compound  case  theory  remark  segregation energy relative to the film center (negative = favorable) [eV per Si]
free-standing (001) slab of polar orthorhombic (Pca21) ZrO2 with 6 cation layers  polar axis ∥ c, per 1×2 cell (53 Å²): 2 adsorbed OH⁻ (+P face), 2 adsorbed H⁺ (−P face), 1 Si_Zr (outermost cation layer, −P face)  LDA on r2SCAN+rVV10 geometries  the same calculation in r2SCAN+rVV10 missed its lab check  -2.060
isolated slab with 6 metal-atom layers built from bulk P42/nmc HfO2 in the (101) orientation  indexed on a 3.6 × 3.6 × 5.2 Å cell, bare, doped with 1 Si for Hf per 45 Å² cell, dopants in the second cation layer  r2SCAN+rVV10  this method missed its lab check  -0.106